Calculated properties

RPBE//rev-vdW-DF2 predicts that Cu(CH3C(O)CHC(CH2)O)(acac) adsorbed on Cu(111) (acac: acetylacetonate) (remark: the same calculation in rev-vdW-DF2 missed its lab check) has a formation energy (reference phases: Cu(s), CH4(g), H2O(g), H2(g)) of 15.04 eV. ωB97M-V//ωB97X-D3(BJ) gives the gas-phase dissociative ionization e⁻ + SiMeI → SiMe⁺ + I + 2 e⁻ (remark: not checked against measurements) a thermochemical reaction threshold ΔE(0 K) of 9.85 eV. PBEsol gives Te-doped polar orthorhombic ZrO2 (Pca2₁) with Te on 3.12% of cation sites (stress-free, one quasi-random Zr31TeO64 cell, single domain, axis 1 the long one and 3 along the polarization as counted from fluorite) (remark: not checked against measurements) a stiffness matrix element C11 of 359 GPa, a stiffness matrix element C22 of 367 GPa, a stiffness matrix element C33 of 356 GPa, a stiffness matrix element C23 of 124 GPa, a stiffness matrix element C13 of 112 GPa and a stiffness matrix element C12 of 145 GPa. a collision-limit estimate on CCSD(T)//PBE0-D3(BJ) predicts that the gas-phase reaction Zn(acac)2(NH3) → Zn(acac)2 + NH3 (acac: acetylacetonato) (remark: not checked against measurements) has a log10 of the upper limit to the high-pressure-limit rate constant (s⁻¹) at 200 °C of 11.8, a log10 of the upper limit to the high-pressure-limit rate constant (s⁻¹) at 300 °C of 12.5 and a log10 of the upper limit to the high-pressure-limit rate constant (s⁻¹) at 400 °C of 13.0. r2SCAN (VASP) predicts that As vacancy at the (111) intrinsic stacking fault in InAs (space group No. 216) (charge +1) (remark: not checked against measurements; uncertain by about 0.005 eV from the potential step across the fault) has a dopant segregation energy at the site closest to the fault plane, taken from the side of the polar fault with the lower dopant energy, negative values meaning segregation is favored of -0.020 eV and a minimum segregation energy over sites near the planar fault, for the side of the polar fault on which the defect has the lower energy, negative if bound to the fault of -0.023 eV. LDA on r2SCAN+rVV10 geometries gives an M-phase (P21/c) ZrO2 (-111) film with 6 layers of metal ions and vacuum on both sides (bare, doped with 2 Y for Zr and 1 O vacancy per 44 Å² cell, dopants in the middle layers) (remark: not checked against measurements) an energy to dissolve bixbyite Y2O3 in the host and precipitate monoclinic ZrO2 of 0.635 eV per Y and an absolute change in vacuum-level offset upon doping of 0.37 eV. RPBE//rev-vdW-DF2 predicts that the elementary step CH3CH(CH3)CH(CH3)CH3* + * → CH3CH(CH3)C(CH3)CH3* + H* on Ru(0001) (remark: the reactant is unbound in this method, so this means little) has an activation energy (Ea) relative to the adsorbed reactant state of 1.35 eV. CCSD(T)//ωB97X-D3(BJ) predicts that the reaction CFClI(g) + e⁻ → CClI⁺(g) + F(g) + 2e⁻ (remark: not checked against measurements) has a thermochemical reaction threshold ΔE(0 K) of 12.76 eV. LAK + Boltzmann transport with a constant relaxation time gives WBe12 (space group I4/mmm) (r2SCAN structure) (remark: the same calculation in r2SCAN missed its lab check on Hall coefficients for a constant mean free path; a component's sign depends on the scattering that is assumed) an ordinary Hall effect (OHE) coefficient in a weak a-axis magnetic field at 295 K (negative for electrons) of 2.82 ×10⁻¹⁰ m³/C, a low-field ordinary Hall coefficient RH at 295 K for B ∥ c of 10.8 ×10⁻¹⁰ m³/C and an ordinary Hall coefficient R0 in the weak-field limit at 295 K, averaged over directions (negative for electron-like carriers) of 5.47 ×10⁻¹⁰ m³/C. rev-vdW-DF2 predicts that the band of the antisymmetric C-H stretch of CH2 bonded to C and N (the higher in wavenumber of 2 such; one mode per cell) at the reacting site after the step Hf(NEtMe)4 → Hf(NEtMe)3* + NEtMe* on Si(100)-p(2×2) (clean, buckled dimers) (1.2 nm² cell) (remark: the product may have lower forms) has a mean bond distance of the stretching bonds of 1.106 Å. RPBE predicts that silver cluster (n = 5) on a bare ZrN(100) substrate (unreacted with the surface) (remark: the same calculation in r2SCAN+rVV10 missed its lab check; a larger cell may hold a lower, longer shape; the program warned about an electronic state) has an energy of the heaped or upright form less the flat-lying form of 0.74 eV. LAK + Landauer transport predicts that the contact between the (110) face of body-centered cubic molybdenum and the (001) face of RhSi in the B20 structure (listed from the bottom up, matched at 6:2 surface cells, strained by up to 2.5%, each crystal's close-packed rows turned from the last one's by 13°) (remark: the same calculation in r2SCAN missed its lab check on sharp joins of pure metals; an idealized interface; sensitive to the cell, as the crystal has few channels) has a RA product of 18.4 fΩ m², an average electron reflection coefficient, incident from the bottom Mo of 96.3 %, a ⟨R⟩ from the top RhSi side of 56.3 % and a Landauer–Büttiker conductance per unit area of 0.04145 ×10¹⁵ S/m². ωB97M-V/SMD//B3LYP-D4 predicts that the cleavage of the Mo–O bond by aqueous Cl⁻ in the MoO2(OH)-OMoO2OH cluster model of MoO3 (3 further explicit waters, etchant at 1 mol/L, a path on which the metal first binds the new group) (remark: this method missed its lab check; the metal has fewer neighbors than in many solids, so may react far more easily than its film; the metal may hold too few waters; ωB97M-V's barriers on metals are below measured ones; forms with a further bridge, which can be much lower, were left out) has an activation free energy at 25 °C (largest rise from the reactants or any earlier minimum) of 33.1 kJ mol⁻¹ and a log10(k_Eyring/s⁻¹) per bond at 25 °C with 1 mol/L etchant of 7.0. HSE06 on r2SCAN+rVV10 geometries gives the (11-20) 180° domain wall in wurtzite Al0.917Mg0.042Zr0.042N (the armchair inversion boundary, one random arrangement of 240 sites) (remark: not checked against measurements) a wall energy of 259 mJ/m² and a mean energy barrier for one-step propagation of a planar domain wall of 283 mJ/m². optB88-vdW//rev-vdW-DF2 gives the elementary step N2O* + * → N2* + O* on Ni(111) (remark: the same calculation in rev-vdW-DF2 missed its lab check) an activation energy (Ea) relative to the adsorbed reactant state of 0.08 eV and an Ea,app (from the gas-phase reactant) of -0.53 eV. r2SCAN+rVV10 predicts that MeOH adsorbed on bare Si0.5Ge0.5(100), with buckled dimers (p(2×2)) (coverage 0.82 per nm², intact) (remark: this method missed its lab check; one random arrangement of the alloy) has an adsorption energy, negative when adsorption is favourable of -1.18 eV.